## monoclinic CoFCl in P2_1/m
r2SCAN+rVV10 results
lattice constant a: 5.563 Å
lattice constant b: 3.350 Å
lattice constant c: 5.718 Å
density: 3.694 g/cm³
mean distance to the nearest neighbour: 2.148 Å
β of the conventional cell: 107.0 °